Computed values

| Compound | Symmetry | Method | Result |
|---|---|---|---|
| NaSrRhF6 | P312, #149 | PBEsol+DMFT | largest lasting moment of a d shell in the paramagnet 0.000 μB; largest instantaneous moment of a d shell 0.781 μB |
| ScPtNiSn | F-43m | HSE | energy of formation -0.9 eV per atom |
| WCrN | P4/nmm | HSE | elastic constant C33 608.7 GPa; elastic constant C44 118.3 GPa; Poisson's ratio (Hill average) 0.290; longitudinal speed of sound in a polycrystal 6.721 km/s; transverse speed of sound in a polycrystal 3.656 km/s; elastic Debye temperature 555.6 K |
| orthorhombic Ca$_2$Al$_2$S$_5$ | Ima2, No. 46 | GGA-PBEsol | shear modulus (Hill average) 28.06 GPa; Young's modulus (Hill average) 73.70 GPa; Poisson's ratio (Hill average) 0.313; longitudinal speed of sound in a polycrystal 6.271 km/s; transverse speed of sound in a polycrystal 3.271 km/s |